DFT results

CuAu-I-type MnPt, (101) surface, thickness t = 8.9 Å by DFT (LDA) (remark: not the ground state) → WF 5.03 eV